Simulation summary

amorphous InGaZnO$_4$, O atom (bonded to 3 In and 1 Ga; to 3 In without the defect; 2.74 Å from the defect) at interstitial H (charge -1; as H on metal; nearest metals Ga at 1.8 Å, In at 1.9 Å, Ga at 2.7 Å, Zn at 3.0 Å and In at 3.1 Å) / DFT (r2SCAN) (remark: not checked against measurements; a learned potential made the glass; usually not the lowest form at this charge; without the cell's charged background, about 0.2 eV higher per unit of positive charge; with the core hole its sign may differ) / initial-state O 1s core-level binding energy shift relative to the O average in the defect-free film: -0.38 eV / initial-state oxygen 1s core-electron binding energy minus that of the same atom without the defect: 0.14 eV